DFT results

Mo12NbZr4SbO48 (P3, #143)
functional: r2SCAN+rVV10
formation energy per atom: -2.4 eV per atom

AlTi2S6 (aluminum titanium sulfide) (P-31m, #162), (21-31) slab
functional: vdW-DF3-opt2
surface energy γ: 0.5 J m⁻²

Tb2Ni2Al intermetallic (Immm, #71)
functional: r2SCAN meta-GGA
formation energy per atom: -0.5 eV per atom

TlCl3 (thallic chloride) (C2/m, #12)
functional: r2SCAN+rVV10
density ρ: 4.66 g cm⁻³
E_hull (compound itself excluded from the hull): -95 meV atom⁻¹
cohesive energy of the solid: 2.51 eV per atom
measured: density = 4.7 g/cm³ (298 K), cohesive energy = 2.23 eV per atom (heats of formation)

KTlAl2As4S10 (P1), Ge on As's site
functional: the study of a defect (r2SCAN, against HSE06's band edges, with one trapped carrier's self-interaction removed)
impurity formation energy for a Fermi level at the center of the band gap: 1.14 eV

wurtzite-derived Mg2SbN3(100) surface (Cmc21, #36)
functional: r2SCAN+rVV10
ionization potential (IP): 5.1 eV

Ti2AgC (titanium silver carbide) (P4/nmm, #129)
functional: r2SCAN meta-GGA
atomic volume: 14 Å³ per atom

RhTlGeSeS3 (R-3, #148)
functional: HSE06 hybrid DFT
theoretical bandgap energy: 1.5 eV

Ba6Nd2YMo3O18 (C2/m)
functional: r2SCAN+U
formation energy per atom: -3.0 eV per atom

MgMo2O7 (C2/c)
functional: r2SCAN meta-GGA
formation energy per atom: -2.3 eV per atom

GaSiSe (R-3m, #166)
functional: r2SCAN+rVV10
magnetic moment per atom: 0.0 μB/atom

AlInMgP2Se (Pc, #7)
functional: a search for surface states (r2SCAN+rVV10)
theoretical part of the energy gap E_g taken up by surface states: 0.01 eV
theoretical extension of filled surface states into the gap from the valence band edge: 0.01 eV
theoretical extent of unoccupied surface states into the band gap: 0.00 eV